Computed values

gaseous Mo(NCMe)2, name: bis(acetonitrile)molybdenum by ωB97M-V without VV10//ωB97X-D3(BJ) (remark: not checked against measurements) -> electronic contribution to the mean static polarizability 16.0 Å³
gaseous BMe2Ph, name: dimethyl(phenyl)borane by ωB97M-V without VV10//ωB97X-D3(BJ) (remark: not checked against measurements) -> electronic contribution to the mean static polarizability 16.5 Å³
gaseous AsMe2(NEt2), name: (diethylamino)dimethylarsine by ωB97M-V without VV10//ωB97X-D3(BJ) (remark: not checked against measurements) -> electronic contribution to the mean static polarizability 17.5 Å³
gaseous Sb(tBu)Cl2, name: (tert-butyl)dichloroantimony by ωB97M-V without VV10//ωB97X-D3(BJ) (remark: not checked against measurements) -> electronic contribution to the mean static polarizability 17.8 Å³
gaseous PMe2(SiMe3), name: dimethyl(trimethylsilyl)phosphine by ωB97M-V without VV10//ωB97X-D3(BJ) (remark: not checked against measurements) -> electronic contribution to the mean static polarizability 17.7 Å³
gaseous Sc(tBu)Cl2, name: (tert-butyl)dichloroscandium by ωB97M-V without VV10//ωB97X-D3(BJ) (remark: not checked against measurements) -> electronic contribution to the mean static polarizability 17.0 Å³
gaseous Sn(Me-amd)2, name: bis(N,N'-dimethylacetamidinato)tin by ωB97M-V without VV10//ωB97X-D3(BJ) (remark: not checked against measurements) -> electronic contribution to the mean static polarizability 26.3 Å³
gaseous W(vtms)(CO)4, name: tetracarbonyl(vinyltrimethylsilane)tungsten by ωB97M-V without VV10//ωB97X-D3(BJ) (remark: not checked against measurements) -> electronic contribution to the mean static polarizability 29.2 Å³